Computed values

Formula; Space group; Case; Theory; Remark; Result
RhAl; Pm3̄m, no. 221; Fe(Rh) defect; DFT-r2SCAN; not checked against measurements; heat of solution of iron (references: bulk Fe and bulk Rh) 1.79 eV
the aqueous cleavage of the Ge-Si bond of GeH3-SiH3 (a cluster model of SiGe) by NH2O⁻; -; 3 further explicit waters, etchant at 1 mol/L, direct path with no adduct; B3LYP-D4/C-PCM; "this method missed its lab check; ωB97M-V's barriers for Ge and SiGe are far above those from measured etch rates"; increase in Gibbs energy at 25 °C across the pair of points setting the barrier in ωB97M-V 129.1 kJ mol⁻¹
Si(100)-(2×1), with one F on each dimer atom; -; "etch step F(g) → F (on its neighbour Si), with the surface's Si-Si parted (the first reaction of F• near the Ge-Si back bond of (*Si)2(*SiF)GeF; Ge in place of the reacting Si atom), 1.18 nm² cell"; r2SCAN+rVV10; not checked against measurements; energy change from the separated reactants to the product -3.43 eV
an O vacancy with added 2 H near the interface of orthorhombic Hf0.5Zr0.5O2(100) on amorphous SiO2; -; 3.0 Å into the orthorhombic Hf0.5Zr0.5O2 from interface 1; DFT-HSE06; "one site in one model; the passivant doesn't stay bonded at the defect; its depth differs with its charge"; net spin magnetic moment in charge state +4 0.00 Bohr magnetons
hydroxyl-covered (0001) face of alpha-Al₂O₃ with 15.3 bridged OH groups/nm²; -; band of the scissor of CH2 bonded to C and Si (one mode per cell) at the reacting site after the step O-H* + Si(nPr)Cl3 → O-Si(nPr)Cl2* + HCl, 1.4 nm² surface cell; r2SCAN+rVV10; "such values missed their lab check in r2SCAN+rVV10; the product may have lower forms"; "harmonic vibrational wavenumber ν̃ 1439 cm-1; ω_harm (D in place of H) 1054 cm-1"
TiCpCl3 adsorbed on Al-terminated γ-TiAl(110) precovered with 17.5 Al per nm²; -; supercell area of 1.37 nm²; rev-vdW-DF2; an adsorbed state may be short-lived; "d(Ti_ads–Al_surf), shortest 2.81 angstrom; d(Cl_ads–Al_surf), shortest 2.26 angstrom; length of the longest Ti-C bond within the adsorbed species 2.42 angstrom; C–C bond length in the adsorbate 1.42 angstrom; length of the longest Ti-Cl bond within the adsorbed species 2.57 angstrom"
NbSi₂; P6₂22, no. 180; Sc(Si) defect; optB86b-vdW on r2SCAN geometries; not checked against measurements; heat of solution of scandium (references: bulk Sc and bulk Si) 1.16 eV
subsurface F interstitial at the Si-terminated Mo₃Si(110) surface; -; 3 F adatoms per cell (4.4 nm⁻²), the most weakly bound one moved to its preferred subsurface site no deeper than 2.15 Å while the rest remain adsorbed; RPBE on rescaled rev-vdW-DF2 geometries; the same calculation in rev-vdW-DF2 missed its lab check on pure metals; ΔE relative to on-surface F 5.30 eV
B-Ta₂O₅; -; B(O) defect, site 8f (2 × Ta, mean bond length 1.92 Å); r2SCAN with HSE06 band edges; "a charge may not be stable; the host's gap is unsure"; "charge-state transition level (−/2−) referenced to the VBM 4.17 eV; charge-state transition level (−/2−) under the CBM 0.57 eV"
zinc-blende GaAs; F-43m; Sn on Ga's site next to a vacancy of As, charge +1, spin 1/2, about Cs symmetry, nucleus: Ga with 4 As at 2.45 to 2.47 Å, 4.15 Å from the atom with the most spin; DD-PBE0 on HSE06 geometries; this charge is never the stable one; site spin magnetisation (Voronoi-cell integration) 0.026 electrons
a-GaZnO (Ga:Zn = 5:1); -; "Zn atom (bonded to 3 O; 3.90 Å from the defect) at an O vacancy (charge 0; the missing O was bonded to 3 Ga; nearest metals Ga at 1.4 Å, Ga at 1.6 Å, Ga at 2.6 Å, Ga at 3.3 Å and Ga at 3.3 Å)"; DFT-r2SCAN; "such values missed their lab check; a learned potential made the glass; includes a lasting rearrangement of the glass"; "zinc-67 quadrupolar coupling C_Q 42.0 MHz; asymmetry parameter of the nuclear quadrupole interaction 0.42"
atomic N on the Si-terminated MnP-type RhSi(011) surface; -; axes b < a < c, the most weakly bound atom of an adsorbed layer of 10.1 N atoms/nm² (8 per cell), with the others left on the surface, most stable site; rev-vdW-DF2; metastable, as a structure with a displaced host atom lies over 1 eV lower; "magnitude of the largest host-atom displacement from all N in the simulation cell 1.14 angstrom; elastic energy stored in the cell's host lattice by all its nitrogen atoms 6.34 eV"
wurtzite CdS (P63mc) with Cl on 2.78% of the S sites (5.5×10²⁰ cm⁻³); -; periodic array of neutral dopants, at the undoped r2SCAN+rVV10 lattice, no spin-orbit coupling; DFT-r2SCAN; the same calculation in HSE06 missed its lab check; "BM shift (undoped host, RBA, same electron density n) 1.090 eV; optical mass m_opt of the unperturbed host bands filled to the same electron concentration 0.375 m_0; ħω_p (unscreened, undoped host in the RBA, equal electron density) 1.43 eV"
gas-phase ion-pair formation e⁻ + Mg(OH)(acac) → Mg(acac)⁺ + OH⁻ + e⁻; -; acac: acetylacetonato; PBE0-D3(BJ)//ωB97X-D3(BJ); not checked against measurements; 0 K thermochemical limit for the reaction 9.12 eV
low-density a-InGaZnO₄ (ρ = 5.53 g/cm³); -; O atom (neighbours In at 2.11 Å (which has 6 O), In at 2.16 Å (6 O), In at 2.17 Å (6 O), In at 2.21 Å (6 O)), undefected host, quenched structure no. 6, broadening width 1 eV, energies corrected to reproduce the experimental peak in ZnO; LAK with a full core hole on r2SCAN geometries; "such values missed their lab check; a learned potential made the glass"; "oxygen K-edge photoabsorption onset (defined by σ reaching 0.25 Mb) 532.05 eV; E_centroid (O K-edge XAS, 528–548 eV) 538.28 eV; O K-edge NEXAFS peak position (1st of 2) 533.8 eV; energy of the 2nd of 2 peaks in the O K-edge XANES 538.5 eV"
H diffusion along the Σ9 (221)[1-10] symmetric tilt grain boundary in bcc Mo; -; -; DFT-r2SCAN; this method missed its lab check; "relative energy of substitutional H, referenced to the most stable H state there 0.52 eV; relative stability of the H interstitial (energy above the lowest-energy H state there) 0.00 eV"
a-GaZnO (Ga:Zn = 1:5); -; "O atom (bonded to 4 Zn; to 5 Zn without the defect; 3.05 Å from the defect) at interstitial H (charge -1; as a hydroxyl; nearest metals Zn at 2.4 Å, Zn at 2.6 Å, Zn at 2.7 Å, Zn at 2.7 Å and Zn at 2.7 Å)"; DFT-r2SCAN; "such values missed their lab check; a learned potential made the glass; metals trap two of the electrons, and in HSE06 such forms are almost never as stable as charge +1; includes a lasting rearrangement of the glass"; "nuclear quadrupole coupling constant C_Q of ¹⁷O 2.73 MHz; asymmetry parameter of the nuclear quadrupole interaction 0.82"
baddeleyite (ZrO₂); -; (Fᵢ + Nb(Zr)) complex, charge -2, spin 1, about C1 symmetry, nucleus: Zr with 7 O at 2.08 to 2.25 Å, 3.51 Å from the atom with the most spin; PBEsol on HSE06 geometries; -; site spin magnetisation (Voronoi-cell integration) 0.014 electrons
gas-phase ion-pair formation e⁻ + YCp2Br → YCpBr⁺ + Cp⁻ + e⁻; -; -; PBE0-D3(BJ)//ωB97X-D3(BJ); not checked against measurements; 0 K thermochemical limit for the reaction 8.29 eV
CoSi; P2₁3, no. 198; suspended (110)-oriented film, 0.62 nm in thickness,, Si-terminated 12-layer film, both faces cut 0.58 Å above the next Co/Si layer, one-sided ordered F adsorption of 3.7 atoms/nm² on the top; PBEsol on rescaled r2SCAN geometries; functionals differ widely on its moments; "largest local magnetic moment on any atom 0.37 Bohr magnetons; lowest signed atom-resolved magnetic moment (positive along the largest moment) -0.02 Bohr magnetons; sum of local magnetic moments per 17-atom cell 0.73 Bohr magnetons"
Ir(111), with a quarter layer of O in fcc hollows (2×2); -; "C atom (in C3CoNO4; bonded to O and Co, and to Ir of the surface) of reacted Co(CO)3(NO) (split into C2CoNO3 (on Ir) and CO (on Ir and O)), coverage 0.98 per nm²"; r2SCAN on r2SCAN+rVV10 geometries; other products may be lower; "ground-state QTAIM charge of C 0.88 e; net Bader charge of the core-ionized carbon atom, core-hole charge included 0.21 e; screening electrons gained by the adsorbate with the core hole (Bader count, which overstates charge transfer) 1.02"
bulk LaCl3; P63/m; etch reaction LaCl3(s) + CH3SH(g) → LaCl2(SCH3)(g) + HCl(g); RPBE//r2SCAN+rVV10; only r2SCAN+rVV10 has a lab check's verdict; energy of the overall reaction per atom removed 2.39 eV
ordered In₀.₂₅Al₀.₇₅P; P4̄3m, no. 215; vanadium substitutional on indium, ordered alloy; DD-RSH-CAM; -; "V–P nearest-neighbour bond length for charge 0 2.42 angstrom; off-centre displacement of the V atom at charge 0 0.01 angstrom; V–P nearest-neighbour bond length for charge -1 2.47 angstrom; off-centre displacement of the V atom at charge -1 0.11 angstrom"
InP; F4̄3m, no. 216; O_P at the perfect screw dislocation, Burgers vector 1/2⟨110⟩, line along ⟨110⟩, core structure: glide set, reconstructed with a double period, one defect per 16.7 Å of line; HSE06 on r2SCAN geometries; not checked against measurements; "lowest-formation-energy charge state in the dislocation core, EF at midgap 1 e; stable q (bulk site, EF − EV = Eg/2) 1 e; ε(+1/-1) − E_VBM,bulk at the core 0.91 eV; ε(+1/0) − E_VBM in the bulk 1.14 eV"
quartz (SiO₂); P3₂21, no. 154; (Fᵢ + S(O)) complex, charge 0, spin 1/2, about C1 symmetry, nucleus: F with 1 Si at 1.60 Å, part of the defect, 4.23 Å from the atom with the most spin; r2SCAN on HSE06 geometries; in a test radical the isotropic part was over 25% off the all-electron value; "isotropic part of the fluorine-19 hyperfine coupling 2.60 MHz; anisotropic ¹⁹F hyperfine constant b (A∥ = a + 2b) 2.66 MHz"
a-InGaO (In:Ga = 2:1); -; "In atom (neighbours O at 2.06, 2.17, 2.18, 2.23, 2.25 and 2.30 Å; nearest metal In at 3.26 Å), defect-free, melt-quenched sample 3"; HSE06 ΔSCF on r2SCAN geometries; "not checked against measurements; a learned potential made the glass"; In 3d binding energy relative to the average for indium in the defect-free film -0.24 eV
amorphous HfO2 with 6.7 OH per nm²; -; "surface Hf atom (bonded to 6 O, and to O of the adsorbate; 3.1 Å below the adsorbate-free surface's top heavy atom) beside reacted BuPO3H2 (split into C4H10O3P (on Hf) and H (on O)), coverage 0.42 per nm²"; HSE06 ΔSCF on r2SCAN+rVV10 geometries; "its lab check passed, but had no case like this; one small patch, and a learned potential made the glass; its calibration, in a metal, may not carry over; other products may be lower; less sure for a transition metal in a compound"; binding energy Eb of the hafnium 4f7/2 level with respect to the vacuum level of the surface without adsorbates (calibrated to one measured line) 21.03 eV
a bilayer of MoSSe (S-Mo-Se from the bottom) on MoSSe (Se-Mo-S from the bottom) sliding from AbA BcB to AbA CaC stacking; -; at -2% biaxial strain, sites lettered from the bottom, anions in capitals; DFT (LDA); the same calculation in r2SCAN+rVV10 missed its lab check; width of a shear stacking boundary according to the Frenkel-Kontorova model 3.67 nm
CH₃-precovered (6.5 nm⁻²), Si-terminated TaSi₂(101̄2) with adsorbed TaI₅; -; supercell area of 1.53 nm²; optB88-vdW//rev-vdW-DF2; "the same calculation in rev-vdW-DF2 missed its lab check on clean surfaces; the surface itself rearranges; an adsorbed state may be short-lived; the clean surface was searched harder than the layer; it binds differently on the clean surface"; E_ads − E_ads(clean surface), positive if weaker 1.43 eV
NH₃-assisted hydrolysis of the Si–N bond in the silicon nitride cluster model Si(NHSiH₃)(OH)₂-NHSiH₃ in aqueous solution; -; plus 3 explicit H2O, etchant conc. 1 M, proceeding associatively; LC-ωPBE-D3(BJ)/SMD//B3LYP-D4; "this method missed its lab check; the change with temperature is unreliable; ωB97M-V's Si-N barriers are far below those from measured etch rates"; log10 of the pseudo-first-order Eyring rate constant per bond in s⁻¹ at 80 °C and 1 mol/L etchant 1.3
POF₃* → PF₂O* + F* on Pt(111); -; -; optB88-vdW//rev-vdW-DF2; not checked against measurements; surface reaction energy ΔE, each adsorbate in its own cell 0.26 eV
otherwise clean Si0.5Ge0.5(001)-2×1, strained to the lattice of Si (−2.0%); -; "reaction GaCH3* → Ga* + CH3* (decomposition of an adsorbed fragment; the group's CH3 moves to a surface Ge atom that is two bonds from its site) bridging the two atoms of one dimer (Si and Si), 2.36 nm² cell"; r2SCAN+rVV10; "one random arrangement of the alloy; the surface rearranged as it relaxed"; "TS distance between the C and Ge atoms that become bonded 2.49 angstrom; R(Ga-C) in the transition-state geometry, bond broken 2.16 angstrom; lower bound on the imaginary vibrational wavenumber of the transition state 224 cm-1"